Calculated properties

When a NbPt2/3C-SiC(110) Schottky contact is calculated with r²SCAN with HSE06 band edges (remark: this method failed its lab check), the Φ_Bn is 0.66 eV and the Φ_Bp is 1.56 eV.
We ran r²SCAN+rVV10 on SrSn(010) grown on SiC(110) [F-43m] and found that its shortest interatomic distance across the interface is 2.50 Å and its interfacial dipole is -2.82 eV.
We ran r²SCAN+rVV10 on TiC(100) grown on Co2B(110) and found that its work of separation (WoS) is 3.58 J m-2, its shortest interatomic distance across the interface is 1.99 Å and its interfacial contact potential is -0.25 eV.
We ran r²SCAN+rVV10 with HSE06 band edges on Mg2Sn(111) contacted by PdSb2(111) (remark: this method failed a lab check: a barrier's change between two metals on one substrate) and found that its Φ_Bn is 0.22 eV and its Φ_Bp is -0.18 eV.
We ran HSE06+SOC on the Ga0.0625Al0.9375As/Ga0.8125Al0.1875As heterojunction grown on GaAs(001) and found that its E_c(Ga0.8125Al0.1875As) - E_c(Ga0.0625Al0.9375As) is 0.004 eV, its E_v(Ga0.0625Al0.9375As) - E_v(Ga0.8125Al0.1875As) is -0.439 eV, its theoretical bandgap of Ga0.0625Al0.9375As is 1.968 eV and its theoretical bandgap of Ga0.8125Al0.1875As is 1.534 eV.
When an In/InAlAs2(110) Schottky contact is calculated with r²SCAN with HSE06 band edges (remark: this method failed a lab check: a barrier's change between two contacts on one III–V crystal; this method failed a lab check: a barrier's change between two nitrides or other such compounds on Si or Ge), the Φ_Bn is 0.73 eV and the Φ_Bp is 0.63 eV.
We ran r2SCAN meta-GGA on Zr3Ir on ZnO(0001) and found that its interface energy E_int is -5.66 J m-2.
We ran HSE06+SOC on the GaSb0.8125As0.1875/AlSb heterojunction grown on GaSb(001) and found that its E_c(AlSb) - E_c(GaSb0.8125As0.1875) is 0.674 eV, its E_v(GaSb0.8125As0.1875) - E_v(AlSb) is 0.411 eV, its theoretical bandgap of GaSb0.8125As0.1875 is 0.371 eV and its theoretical bandgap of AlSb is 1.456 eV.
We ran r²SCAN+rVV10 with HSE06 band edges on CaPdF6(01-12) contacted by ScAl3(111) (remark: this method failed a lab check: a barrier's change between two metals on one substrate) and found that its Φ_Bn is 1.41 eV and its Φ_Bp is 3.02 eV.
When TiTc(111) grown on YOF(0001) is calculated with r²SCAN+rVV10 (remark: this method failed a lab check: work of separation), the work of separation (WoS) is 0.68 J m-2.
We ran r²SCAN+rVV10 on PtGe2(010) grown on CuCrO2(1-102) and found that its shortest interatomic distance across the interface is 1.91 Å and its interfacial dipole is 0.58 eV.
When F-43m InAs(110) on I4/mmm Ca4Sb2O(001) is calculated with r²SCAN+rVV10, the work of separation (WoS) is 0.47 J m-2, the shortest interatomic distance across the interface is 2.83 Å and the interfacial dipole is 0.75 eV.
When CuAu(101) on Ti-ended Ti2SC(0001) (211 MAX structure) is calculated with r²SCAN+rVV10, the interfacial cleavage energy is 3.97 J m-2, the adhesion work (no more than twice the surface energy of the metal) is 2.81 J m-2, the Young–Dupré contact angle is 0 degrees and the interfacial distance is 2.31 Å.
When the Mg3P2O8(011)/NdNbO4(010) heterojunction is calculated with r²SCAN+rVV10 with HSE06 band edges (remark: 4f levels left out), the E_v(Mg3P2O8) - E_v(NdNbO4) is -0.52 eV and the E_c(Mg3P2O8) - E_c(NdNbO4) is 1.54 eV.
When antimonene on ZnPS3 is calculated with r²SCAN+rVV10, the interfacial binding energy (E_b) is 11.77 meV/Å², the interlayer distance is 3.727 Å and the interfacial dipole is 0.094 eV.
We ran r²SCAN+rVV10 with HSE06 band edges on the Sr2PdO3(001)/PbTi3O7(100) heterojunction and found that its E_v(Sr2PdO3) - E_v(PbTi3O7) is 1.39 eV and its E_c(Sr2PdO3) - E_c(PbTi3O7) is 0.13 eV.
We ran r²SCAN+rVV10 on Hf2N2S(0001) grown on PbI2(0001) [4H polytype] and found that its work of separation (WoS) is 0.24 J m-2, its shortest interatomic distance across the interface is 3.55 Å and its interfacial dipole is 0.10 eV.
When the GaAs–AlYO3 interface is calculated with r2SCAN meta-GGA (remark: a learned potential made the glass; this method failed its lab check), the density of the dielectric is 4.063 g/cm^3 and the high-frequency dielectric constant of the insulator is 3.221.
When P-3m1 TiSe2(0001) on P3121 GaPO4(0001) is calculated with r²SCAN+rVV10 (remark: this method failed a lab check: work of separation), the work of separation (WoS) is 0.36 J m-2.
When type-A CoSi2 contact on Si(111), CoSi2(111)∥Si(111), with N dopant atoms on interfacial Si sites (1.95×10¹⁴ per cm²) is calculated with HSE06 hybrid DFT (remark: another sort of site lies lower; the contact is strongly strained; an idealized interface; the same calculation in r2SCAN failed its lab check), the solute energy relative to the main interface site (Si site, second atomic layer on the Si side) is 0.00 eV, the energy change on moving from the main interface site to an interstitial site in the interface is -1.10 eV and the relative energy (Si site in bulk-like CoSi2 vs. main interface site) is 2.08 eV.
We ran r²SCAN+rVV10 on BaF2(111) grown on Pt(111) (remark: this method missed its lab check) and found that its out-of-plane static dielectric constant of the film is 7.40.
When Fm-3m CaO(100) on Pmc21 ScAlN2(010) [wurtzite (10-10)] is calculated with r²SCAN+rVV10, the work of separation (WoS) is 1.35 J m-2, the shortest interatomic distance across the interface is 2.19 Å and the interfacial dipole is -0.93 eV.
When P2/c ScNbO4(110) on Pnma GdGaO3(100) is calculated with r²SCAN+rVV10, the work of separation (WoS) is 1.98 J m-2, the shortest interatomic distance across the interface is 1.95 Å and the interfacial dipole is 0.29 eV.
We ran r²SCAN+rVV10 with HSE06 band edges on the Ge(100)/RuAs2(101) heterojunction and found that its E_v(Ge) - E_v(RuAs2) is 0.50 eV and its E_c(Ge) - E_c(RuAs2) is 0.17 eV.